Computed values

* (0001) surface of β-Si₃N₄ bearing 6.0 NH₂ and 6.0 NH per square nanometer, band of the N-H stretch of hydrogen-bonded NH bonded to two Si (the higher in wavenumber of 2 such; one mode per cell) at the reacting site after the step N-H* + Si(nPr)Cl3 → N-Si(nPr)Cl2* + HCl, simulation cell of 1.5 nm²: r2SCAN+rVV10 (remark: such values missed their lab check in r2SCAN+rVV10; the product may have lower forms; rough for a hydrogen-bonded group) Morse-estimated fundamental ν01 3123 1/cm
* SiO₂(101) (α-cristobalite, 4.9 single silanols/nm²), band of the O-H stretch of hydrogen-bonded OH bonded to Si (one mode per cell) at the reacting site after the step Hf-O-H* + HfCl4 → Hf-O-HfCl3* + HCl (earlier: HfCl4 binds at O-H and loses Cl as HCl, then H2O replaces the grafted group's Cl with OH, releasing HCl (three times)), simulation cell of 1.6 nm²: r2SCAN+rVV10 (remark: such values missed their lab check in r2SCAN+rVV10; the product may have lower forms; rough for a hydrogen-bonded group) Morse-estimated fundamental ν01 3321 1/cm